Computed values

When SnSSe (Cm, monoclinic) is calculated with PBE+D3(BJ), the CBM effective mass is 0.40 m₀.
We ran PBE on HfZrTi₂O₈ (C222, orthorhombic) (remark: doubtful) and found that its CBM effective mass is 0.81 m₀.
When GaAlS₃ (C2/m, monoclinic) is calculated with PBE, the CBM effective mass is 0.17 m₀.
We ran PW91 on SnZnSe2 (P-6m2) and found that its CBM effective mass is 0.57 m₀.
We ran PBEsol on Pb2Zn3S4Se (R3m) and found that its CBM effective mass is 0.84 m₀.
We ran LDA on Sr2Br3I (P-6m2) (+1.5% biaxial strain in the (10-10) plane) and found that its CBM effective mass is 0.40 m₀.
We ran PBE+D3(BJ) on HfZrSi₂O₈ (Amm2, orthorhombic) and found that its CBM effective mass is 0.39 m₀.
When GeSi₅C₅Sn (R3, rhombohedral) is calculated with RPBE, the CBM effective mass is 0.36 m₀.
We ran LDA on zirconium(IV) chloride (ZrCl₄) (P2/c, monoclinic) and found that its CBM effective mass is 2.21 m₀.
We ran LDA on MoWS₂Se₂ (P6̄m2, hexagonal) and found that its CBM effective mass is 0.48 m₀.
When Hg₆Si₂O₇ (C2/m, monoclinic) is calculated with PBE, the CBM effective mass is 0.47 m₀.
When YLuTa₂O₈ (C2, monoclinic) (+2.4% (001) biaxial strain, out-of-plane dimension fixed) is calculated with r2SCAN, the CBM effective mass is 1.54 m₀.